Cr, (001) film, about 10 Å thick, with Ni for the outermost Cr | DFT (PBE) (remark: doubtful) | net magnetic moment μ: 0.39 μB/atom
rocksalt strontium monoselenide (Fm$\bar{3}$m, cubic), (110) slab, 8.8 Å thick layer | PBE0@PBE | calculated E$_{gap}$: 3.47 eV [observed: bulk SrSe (NaCl type, Fm-3m): optical gap 3.73 eV (300 K, absorption edge)]
HfZrTiN3 (P3m1), V substituting for Zr, 1 in 4 | PET-OMat-S (machine-learned potential) | substitution energy E$_{sub}$: 1.76 eV
HfSnSi2O8 (I-4m2), neutral O vacancy (2-fold site), 36-atom cell | HSE06@PBE | calculated occupied-unoccupied gap: 1.901 eV
ordered AlP$_{0.8}$As$_{0.2}$ (R3m, rhombohedral) | PET-OMat-S (machine-learned potential) | single-crystal elastic constant C44: 40.23 GPa
YScInN$_3$ (Imm2, orthorhombic) | DFT (PBE) | average electron effective mass: 0.40 m_e
Mo$_5$B$_2$Si (Fmmm, orthorhombic), indium substituting for silicon, on 1 of 4 sublattice sites | DFT (PBE) (remark: doubtful: it includes the strain energy of another functional's geometry) | substitution energy E$_{sub}$: 3.43 eV
ScGa$_2$Al$_3$N$_6$ (C2/m, monoclinic), (010) slab, 4.5 Å thick layer | DFT (PBE) | mean nearest-neighbor separation: 2.038 Å | distance between the top and bottom atomic planes of the slab: 3.035 Å | shortest nearest-neighbor distance: 1.990 Å
L10 CoPt, (110) slab, 7.6 Å thick layer | DFT (PBE) | work function Φ: 5.06 eV
AuAlTe$_2$ (R3m, rhombohedral) | SevenNet-0 (machine-learned potential) | incompressibility: 45 GPa
GaAlO$_3$ (R32, rhombohedral), neutral fluorine interstitial, supercell size: 40 atoms | RPBE | total spin magnetic moment of the cell: 1 μB | largest atomic spin magnetic moment: 0.240 μB
marcasite FeS2 (Pnnm), neutral Fe-on-S antisite, under +2% of biaxial strain in the (001) plane, 24-atom cell | DFT (PBE) | total spin magnetic moment of the cell: 2.001 μB | largest atomic spin magnetic moment: 2.152 μB
MnNiZn$_2$ (P4/mmm, tetragonal) | PET-OMat-S (machine-learned potential) (remark: without LO-TO splitting) | highest optical phonon frequency at Γ: 247 cm-1
Co2Ni2PtCuAl6 (Pmm2) | DFT (PBEsol) | avg. distance from Pt to its 8 NNs: 2.560 Å
Y$_2$SSe$_2$ (P$\bar{6}$m2, hexagonal) | DFT (PBE) | formation energy: -1.74 eV per atom
MgZnO2 (Cmmm), (100) surface, 15.7 Å film | r2SCAN meta-GGA | surface energy σ: 3.19 J m⁻²
AgPS$_3$ (C2/m, monoclinic), (110) slab, 17.0 Å thick layer | DFT (PBE) | IP: 5.72 eV
SiGeC2 (P-4m2), B substituting for C (next to 4 Si), 1 in 16 | r2SCAN meta-GGA | lattice parameter along the a axis: 3.161 Å | c: 9.023 Å | average bond length at the dopant site (4 nearest neighbors): 1.966 Å | per-atom volume change ΔV/V$_0$: 1.475 %
BaSrSi4 (I-4m2), (100) surface, 4.5 Å film | DFT (PBEsol) | mean nearest-neighbor separation: 2.600 Å | distance between the top and bottom atomic planes of the slab: 3.494 Å | shortest nearest-neighbor distance: 2.330 Å
Ru2Pt2NiAl5 (P4mm), (110) surface, 4.4 Å film | DFT (PBEsol) (remark: doubtful: it includes the strain energy of another functional's geometry) | surface energy σ: 2.12 J m⁻²
Sn$_3$Si$_2$CGe$_4$ (Imm2, orthorhombic) | r2SCAN meta-GGA (remark: doubtful) | electronic DOS in a window of about ±0.2 eV centered on the Fermi energy: 0.048 states/eV per atom
Li$_2$F (P$\bar{3}$m1, trigonal) | RPBE | calculated E$_{gap}$: 0.00 eV
3R-WS2 (R3m) | DFT-LDA | calculated E$_{gap}$: 0.84 eV [observed: optical gap 2.07 eV (3R)]
LiCu3Al4O8 (C2), Ge substituting for Al (site 1 of 3), 1 in 8 | DFT (PBEsol) | substitution energy E$_{sub}$: 4.92 eV
ScHf$_3$Al$_{12}$ (P4mm, tetragonal), neutral missing aluminum atom (site 1 of 8), relative to the pure elements, supercell of 32 atoms | DFT (PBE) | energy of formation: 1.96 eV
ordered Hg$_{0.5}$Zn$_{0.5}$S$_{0.5}$Se$_{0.5}$ (R3m, rhombohedral), neutral missing mercury atom, relative to the pure elements, supercell of 28 atoms | PET-OMat-S (machine-learned potential) | energy of formation: 1.22 eV
ordered Sn$_{0.1875}$Si$_{0.1875}$Ge$_{0.625}$ (Imm2, orthorhombic), manganese substituting for tin (next to 2 Ge and 2 Si), on 1 of 6 sublattice sites | DFT (PBE) | lattice parameter along the a axis: 8.311 Å | b lattice parameter: 8.275 Å | c: 11.63 Å | average bond length at the dopant site (4 nearest neighbors): 2.476 Å | per-atom volume change ΔV/V$_0$: -1.576 %
krutaite (copper diselenide), (001) slab, 12.1 Å thick layer | DFT (PBEsol) | work function Φ: 4.98 eV
chalcopyrite CdSiAs2 (I-42d), In substituting for Cd, 1 in 8 | DFT (PBE) | calculated occupied-unoccupied gap: 0.000 eV | calculated largest spacing between adjacent energy levels near the Fermi level: 0.411 eV [observed: undoped CdSiAs2 (I-42d): band gap 1.6 eV]
rock-salt PbSe (Fm-3m) | r²SCAN+rVV10 | calculated largest spacing between adjacent energy levels near the Fermi level: 0.636 eV | calculated occupied-unoccupied gap: 0.636 eV [observed: band gap 0.26 eV (rocksalt, direct)]
ZrTi$_2$N$_3$ (I4/mmm, tetragonal), (110) slab, 4.4 Å thick layer | DFT (PBEsol) | electronic DOS in a window of about ±0.2 eV centered on the Fermi energy: 0.496 states/eV per atom
Hf$_3$Sb (P6$_3$/mmc, hexagonal), bismuth substituting for antimony, on 1 of 6 sublattice sites | MACE-MPA-0 (machine-learned potential) | substitution energy E$_{sub}$: 0.96 eV